## CaYMgAl [F-43m]
r²SCAN results
interband contribution to ε2 at 3 eV: 13
interband contribution to ε2 at 5 eV: 3.4